| crystal | system | theory | remark | result |
|---|---|---|---|---|
| vitreous HfO2 | reaction Hf-O + HF → Hf-F + H-O of one molecule with one Hf-O bond, for one 2.25 Å Hf–O linkage taken as typical, its attacked Hf having 7 bonds to O and its outgoing O bridging 4 Hf at 94°, 102° and 125° to the linkage | r²SCAN+rVV10 | a learned potential made the glass; the molecule splits at another bond first | computed gap of the cell at Γ (in the product) 4.53 eV |
| BSG dielectric containing four boron atoms per 15 silicon atoms (represented by Si30B8O72) | reaction B-O + H2O → B-OH + H-O of one molecule with one B-O bond, at a representative 1.36 Å B–O bond, attacked B coordinated by 3 O, leaving O by 1 B and 1 Si, B–O–Si angle 150° | PBE0-D3(BJ) on r²SCAN+rVV10 geometries | the glass is a bond-switching model | computed gap of the cell at Γ (before the molecule comes) 8.24 eV; computed gap of the cell at Γ (with the molecule beside it, before it reacts) 8.01 eV; computed gap of the cell at Γ (at the transition state) 8.09 eV; computed gap of the cell at Γ (in the product) 8.28 eV |
| amorphous InGaZnO4 | reaction In-O + H2O → In-OH + H-O of one molecule with one In-O bond, at one 2.13 Å bond picked for a low transition state, with the attacked In bonded to 5 O, and the leaving O to 1 Ga and 2 In at angles of 94° and 120° to the bond | PBE0-D3(BJ) on r²SCAN+rVV10 geometries | a learned potential made the glass | computed gap of the cell at Γ (before the molecule comes) 3.34 eV; computed gap of the cell at Γ (with the molecule beside it, before it reacts) 3.37 eV |
| amorphous SiCN:H with a hydrogen content of 39 at.% (simulation cell Si36N22C28H54) | reaction Si-N + HF → Si-F + H-N of one molecule with one Si-N bond, one representative bond, length 1.73 Å, reacting Si center with 1 H and 3 N neighbors, departing N with 3 Si at 100° and 131° relative to the bond | PBE0-D3(BJ) on r²SCAN+rVV10 geometries | the glass is a bond-switching model; the attacked bond doesn't fully break; a higher saddle may lie on the way | computed gap of the cell at Γ (at the transition state) 5.72 eV |
| hydrogenated amorphous silicon nitride (SiN:H) with 20% H (modelled as Si44N62H26) | reaction Si-N + HBr → Si-Br + H-N of one molecule with one Si-N bond, at one 1.74 Å bond picked for a low transition state, with the attacked Si bonded to 4 N, and the leaving N to 1 H and 2 Si at angles of 115° and 124° to the bond | PBE0-D3(BJ) on r²SCAN+rVV10 geometries | the glass is a bond-switching model | computed gap of the cell at Γ (before the molecule comes) 6.19 eV |
| vitreous CaMgSi2O6 | reaction Si-O + H2O → Si-OH + H-O of one molecule with one Si-O bond, at a 1.62 Å scissile bond chosen as representative, where the attacked silicon has 4 O ligands and the leaving oxygen binds 1 Si and 2 Ca at 94° and 108° to the bond | PBE0-D3(BJ) on r²SCAN+rVV10 geometries | a learned potential made the glass | computed gap of the cell at Γ (before the molecule comes) 6.39 eV; computed gap of the cell at Γ (with the molecule beside it, before it reacts) 6.31 eV; computed gap of the cell at Γ (in the product) 6.45 eV |
| amorphous SiCN:H with a hydrogen content of 21 at.% (simulation cell Si46N32C26H28) | reaction Si-C + H2O → Si-OH + H-C of one molecule with one Si-C bond, local environment of one typical 2.08 Å bond: 1 H, 1 N and 2 C around the attacked Si, 1 H and 3 Si around the departing C, with angles of 93°, 120° and 138° to the bond at the latter | PBE0-D3(BJ) on r²SCAN+rVV10 geometries | the glass is a bond-switching model; this glass's gap and easiest reactions may be those of defects | computed gap of the cell at Γ (before the molecule comes) 3.19 eV; computed gap of the cell at Γ (with the molecule beside it, before it reacts) 3.29 eV; computed gap of the cell at Γ (at the transition state) 3.83 eV; computed gap of the cell at Γ (in the product) 4.19 eV |
| sp²-bonded a-BN | reaction B-N + HF → B-F + H-N of one molecule with one B-N bond, one bond selected for low ETS, r = 1.48 Å, CN(attacked B) = 3 N, CN(leaving N) = 3 B, θ(B–N–B) = 102° and 143° relative to the bond | PBE0-D3(BJ) on r²SCAN+rVV10 geometries | the glass is a bond-switching model | computed gap of the cell at Γ (before the molecule comes) 4.21 eV; computed gap of the cell at Γ (with the molecule beside it, before it reacts) 4.11 eV; computed gap of the cell at Γ (in the product) 4.29 eV |
| BPSG dielectric containing three boron and two phosphorus atoms per 14 silicon atoms (represented by Si28B6P4O75) | reaction Si-O + HF → Si-F + H-O of one molecule with one Si-O bond, one representative site, d(Si–O) = 1.62 Å, ∠Si–O–Si = 143°, attacked Si bound to 4 O, leaving O to 2 Si | PBE0-D3(BJ) on r²SCAN+rVV10 geometries | the glass is a bond-switching model | computed gap of the cell at Γ (before the molecule comes) 7.73 eV; computed gap of the cell at Γ (with the molecule beside it, before it reacts) 7.80 eV; computed gap of the cell at Γ (in the product) 7.69 eV |
| vitreous Zn2SiO4 | reaction Si-O + HF → Si-F + H-O of one molecule with one Si-O bond, one reaction site chosen for a low transition state: 1.64 Å bond, attacked Si 4-fold coordinated by O, leaving O linked to 1 Si and 2 Zn, making angles of 108° and 125° with the bond | PBE0-D3(BJ) on r²SCAN+rVV10 geometries | a learned potential made the glass; a higher saddle may lie on the way | computed gap of the cell at Γ (at the transition state) 4.76 eV |
| vitreous AlN | reaction Al-N + H2 → Al-H + H-N of one molecule with one Al-N bond, at one 1.79 Å bond selected for low product energy, attacked Al coordinated by 4 N, leaving N by 3 Al, Al–N–Al angles of 107° and 136° to the breaking bond | PBE0-D3(BJ) on r²SCAN+rVV10 geometries | a learned potential made the glass | computed gap of the cell at Γ (before the molecule comes) 4.14 eV; computed gap of the cell at Γ (with the molecule beside it, before it reacts) 4.22 eV |
| low-k organosilicate glass (SiCOH) with a 2:3 CH3:Si ratio (Si27C18O45H54 supercell) | reaction Si-CH3 + HF → Si-F + CH4 of one molecule with one Si-CH3 bond, one site picked for a low-lying TS, d(Si–C) = 1.83 Å, attacked Si bound to 3 O + 1 C, leaving C to 3 H + 1 Si, ∠Si–C–X = 110°, 111°, 113° | r²SCAN+rVV10 | the glass is a bond-switching model | computed gap of the cell at Γ (before the molecule comes) 6.12 eV; computed gap of the cell at Γ (with the molecule beside it, before it reacts) 6.10 eV; computed gap of the cell at Γ (at the transition state) 6.12 eV; computed gap of the cell at Γ (in the product) 6.07 eV |